[RPBE] NO/cubic TaN(100) adsorption system (bare surface, distorted), coverage 0.65 per nm², intact (remark: the thin slab distorts; the surface is metastable, as it has a lower form; a bond of the surface opens): shortest adsorbate–surface N–Ta distance = 1.84 Å